At the HISS level, an O vacancy with added F near the interface of monoclinic HfO2(001) on amorphous SiO2 (1.5 Å into the monoclinic HfO2 from interface 1) (remark: one site in one model; a lower state of another sort isn't counted; not checked against measurements) shows a binding energy (positive if bound) relative to a free F atom (Fermi level at the VBM of monoclinic HfO2) of 3.55 eV and a binding energy (positive if bound) relative to a free F atom (Fermi level at mid-gap of monoclinic HfO2) of 6.81 eV.